crystal; space group; theory; hyperbolic bandwidth [eV]; interband ε2 averaged over 800–2500 nm
La3Mg4Ni4; Immm; r2SCAN meta-GGA; 0.00; 49